Computed values

Within HSE06, K3CuTe2 (space group R-3c) is found to have a magnetic moment of 0.00 Bohr magnetons per atom.
Within r2SCAN, r-BN (space group R3m) is found to have a magnetic moment of 0.00 Bohr magnetons per atom.
Within HSE06, monoclinic SrLaZnNbO₆ (space group P2₁) is found to have a theoretical smallest direct band-gap energy Eg,dir of 5.17 eV, a density of 6.24 g/cc and a decomposition energy (negative if stable) of 8 meV atom⁻¹.
Within an optimally tuned hybrid with spin-orbit coupling, chalcopyrite CuAlS₂ is found to have a theoretical bandgap energy of 3.52 eV. In experiments on it, the band gap is 3.4 eV.
Within r2SCAN, a (310)-oriented surface of zircon-type CeSiO₄ is found to have a surface energy σ of 0.96 J/m².
rhombohedral LiCrF₆ (space group R3̄) was studied in r2SCAN+U+rVV10 (remark: the magnetic order is undecided), where its maximum atomic magnetic moment μ_max equals 0.87 μB, its μ_0M_s equals 0.13 T and its magnetic energy difference ΔE = E_other − EFM (lowest-energy other order) equals 1 meV per magnetic atom.
The (001) surface of Ta2Ir3Zn2 (space group I4/mmm) (slab: large) was studied in r2SCAN, where its CO adsorption energy (r2SCAN) equals -0.49 eV.
trigonal Li₆SrCa₃P₂N₈ (space group P3̄m1) was studied in r2SCAN, where its theoretical bandgap energy equals 1.79 eV.
Within r2SCAN+U, cubic Cu₂MoO₄ (space group I4̄3d) is found to have a volume per atom of 19.9 A^3/atom.
Within the study of adsorption in HSE06 (starting from r2SCAN's structures), a (100)-oriented surface of tetragonal BeZnSi₂As₄ (space group I4̄) (slab: large) is found to have an energy of adsorption of CO from the Heyd–Scuseria–Ernzerhof (HSE06) functional of -0.60 eV.
RaCN2 (space group I4/mcm) was studied in r2SCAN+rVV10, where its magnetic moment equals 0.00 Bohr magnetons per atom.
Within r2SCAN, a (112̄1)-oriented surface of hexagonal BaAs (space group P6̄2m) (remark: may be polar) is found to have a surface energy σ of 0.64 J/m².
orthorhombic TiMo₂ (space group Cmmm) was studied in r2SCAN, where its volume per atom equals 15.6 A^3/atom.
Within BEEF-vdW, on RPBE's structures, a (201)-oriented surface of orthorhombic Ni₅Cu₇ (space group Cmmm) is found to have an E_ads(H) from BEEF-vdW of -0.34 eV, an E_ads(S) from BEEF-vdW of -1.67 eV and a BEEF-vdW adsorption energy of H relative to that of S of 1.33 eV.
Within r2SCAN+rVV10, CsInB2N2 (space group R-3m) is found to have a density of 3.47 g/cc, a decomposition energy (negative if stable) of 36 meV atom⁻¹, an atomization energy per atom of 5.26 eV per atom and an electronic density of states at the Fermi level N(EF) of 0.23 per eV per atom.
Within HSE06, triclinic Ca₂PbZrO₆ (space group P1̄) is found to have a theoretical bandgap energy of 3.51 eV.
Within r2SCAN, cubic AgHF₂ (space group Pa3̄) is found to have a magnetic moment of 0.00 Bohr magnetons per atom.
Within r2SCAN, monoclinic Sc₂O₂(SeO₃) (space group P2₁/c) is found to have a density of 3.84 g/cc, a decomposition energy (negative if stable) of -14 meV atom⁻¹ and an atomization energy per atom of 5.85 eV per atom.
Within r2SCAN, hexagonal W₂SeS₃ (space group P6₃/mmc) is found to have an E_form of -0.83 eV per atom.
triclinic KNa₂CuAgAuAs₂ (space group P1̄) was studied in r2SCAN, where its density equals 5.52 g/cc, its decomposition energy (negative if stable) equals -7 meV atom⁻¹ and its atomization energy per atom equals 2.83 eV per atom.
tetragonal LuIr₄B₄ (space group P4₂/n) was studied in r2SCAN, where its density equals 14.46 g/cc, its decomposition energy (negative if stable) equals 2 meV atom⁻¹, its atomization energy per atom equals 6.98 eV per atom and its electronic density of states at the Fermi level N(EF) equals 0.23 per eV per atom.
triclinic BaSr₂Fe₂N₄ (space group P1̄) was studied in r2SCAN, where its E_form equals -0.68 eV per atom.
tetragonal Tl₂ZnTe₂ (space group P4₂/mcm) was studied in HSE06, where its theoretical smallest direct band-gap energy Eg,dir equals 1.41 eV.
orthorhombic Cr₂VO₅ (space group Cmcm) was studied in r2SCAN, where its volume per atom equals 10.8 A^3/atom.